First-principles data

According to r2SCAN, ScTaN2 [P63/mmc, #194] (plane: (0 0 1), along: 2 1 0) has an ideal shear strength of 26.6 GPa and a shear strain at maximum shear stress of 18 %. According to r2SCAN, Suzuki phase Li6MgBr8 has a magnetic moment per atom of 0.00 μB per atom. According to r²SCAN+rVV10, titanium(II) selenide [Pnma, #62] has an elastic shear modulus of 71 GPa and an E of 175 GPa. At the r²SCAN+rVV10 level, MgSb2Te4 [R-3m, #166] shows an elastic shear modulus of 20 GPa and an E of 49 GPa. At the r2SCAN level, Zr4CuGe [I422, #97] shows a bulk modulus B of 117 GPa. According to r2SCAN, Ti6NbRh5 [Immm] has a cell volume per atom of 15.0 Å3/atom. At the r2SCAN level, Sc2Al [P63/mmc, #194] (remark: the magnetic order is undecided) shows a magnetic moment per atom of 0.26 μB per atom. At the r²SCAN+rVV10 level, HgGa4As4Se [R3m] shows a mass density of 6.05 g/cm3, a formation energy ΔE_cp relative to the most competing phases of 17 meV per atom and a cohesion energy of 3.18 eV/atom.